Calculated properties

- NbCs$_{2}$O$_{3}$F [No. 8]: DFT-HSE06 theoretical E$_{gap}$ 3.73 eV